Computed values

Q: What does PBEsol on HSE06 geometries give for Hg on Hf's site in monoclinic HfO2 [P21/c] (charge -3, spin 1/2, about C1 symmetry, nucleus: Hf with 7 O at 2.06 to 2.21 Å, 3.89 Å from the atom with the most spin) (remark: this charge is never the stable one; the isotropic part lacks core polarization)?
A: The isotropic ¹⁷⁷Hf hyperfine coupling a is 7.39 MHz and the axial ¹⁷⁷Hf hyperfine coupling b (A∥ = a + 2b) is 0.78 MHz.